| Formula | Theory | Remark | ion-clamped dielectric constant | Static dielectric constant (electronic + ionic) |
|---|---|---|---|---|
| a-As$_{29}$Ge$_{16}$Si$_{13}$Te$_{42}$ | r2SCAN+rVV10 | a learned potential made the glass | 12.3 | 19.5 |